Calculated properties

formula	theory	remark	result
perovskite praseodymium scandate (101) covered by tetragonal yttrium disilicide (001)	r²SCAN+rVV10	this method failed a lab check: work of separation	work of separation 1.67 J/m²
orthorhombic Y3TaO7 (110) covered by cubic lead sulfide (111)	r²SCAN+rVV10	-	work of separation 0.75 J/m²; shortest distance across 2.20 Å; interface dipole -0.79 eV
I-42d MgGeP2(100) on P63mc InN(10-10)	r²SCAN+rVV10	-	work of separation 1.54 J/m²; shortest distance across 1.72 Å; interface dipole 0.73 eV
orthorhombic Sr3P4 (010) covered by cubic rubidium sulfide (110)	r²SCAN+rVV10	-	work of separation 0.55 J/m²; shortest distance across 2.90 Å; interface dipole -0.93 eV
cerium (001) on top of TiO2-terminated barium titanate (001)	r²SCAN+rVV10	this method failed its lab check	work of separation 2.76 J/m²; work of adhesion (at most twice the metal's surface energy) 2.76 J/m²; contact angle 28 degrees
fcc silver (111) covered by β-Ta2N (0001)	r²SCAN+rVV10	-	work of separation 3.24 J/m²; shortest distance across 2.70 Å; contact potential 0.51 eV
rhombohedral bismuth selenide (0001) covered by tetragonal Sr4As2O (001)	r²SCAN+rVV10	-	work of separation 0.58 J/m²; shortest distance across 3.22 Å; interface dipole -1.35 eV
Fm-3m TbAs(100) on P213 CoSi(100)	r²SCAN+rVV10	-	work of separation 1.63 J/m²; shortest distance across 2.38 Å; contact potential -0.61 eV
antimony (0001) on top of dimolybdenum carbide (110)	r²SCAN+rVV10	-	work of separation 2.15 J/m²; contact angle 0 degrees; spacing 1.69 Å
CuZn (110) on top of ceria (111)	r²SCAN+rVV10	this method failed a lab check: a work of adhesion's change between two substrates	work of separation 1.14 J/m²; work of adhesion (at most twice the metal's surface energy) 1.14 J/m²; contact angle 107 degrees
lead (001) on top of Li-terminated lithium aluminate (101)	r²SCAN+rVV10	this method failed a lab check: a work of adhesion's change between two substrates	work of separation 0.32 J/m²; work of adhesion (at most twice the metal's surface energy) 0.32 J/m²; contact angle 108 degrees
C15 NdPt2 (110) covered by B2 HoMg (110)	r²SCAN+rVV10	-	work of separation 3.28 J/m²; shortest distance across 2.58 Å; contact potential 0.03 eV
rhombohedral copper gallium oxide (01-12) covered by bcc niobium (110)	r²SCAN+rVV10	this method failed a lab check: work of separation	work of separation 2.39 J/m²
corundum-type Mg4Nb2O9 (0001) covered by orthorhombic BaPd (010)	r²SCAN+rVV10	this method failed a lab check: work of separation	work of separation 1.24 J/m²
Cmcm NiB(010) on Pm-3m NdB6(111)	r²SCAN+rVV10	-	work of separation 2.08 J/m²; shortest distance across 1.86 Å; contact potential 1.00 eV
P63/mmc NiAs(10-10) on I4/mmm TiAl3(112)	r²SCAN+rVV10	-	work of separation 2.18 J/m²; shortest distance across 2.42 Å; contact potential 0.85 eV